DFT results

| Crystal | System | Theory | Remark | a_iso(¹⁹F) [MHz] | ¹⁹F axial hyperfine parameter (A∥ − a_iso)/2 [MHz] |
|---|---|---|---|---|---|
| baddeleyite-type HfO2 | Al–F complex (Al_Hf–F_O), charge +1, spin 1/2, on the O site with 3 Hf at a mean 2.08 Å, about C1 symmetry, nucleus: F with 2 Hf at 2.21 Å and 1 Al at 2.35 Å, part of the defect, 2.63 Å from the atom with the most spin | PBEsol on HSE06 geometries | a lower, rearranged state exists; in a test radical the isotropic part was over 25% off the all-electron value | 0.96 | 8.77 |
| low quartz (SiO2) | F–H complex (F_i–H_i), charge -1, spin 1/2, about C1 symmetry, nucleus: F with 1 Si at 1.70 Å, part of the defect, 2.55 Å from the atom with the most spin | PBEsol on HSE06 geometries | this charge is never the stable one; in a test radical the isotropic part was over 25% off the all-electron value | 7.33 | 23.9 |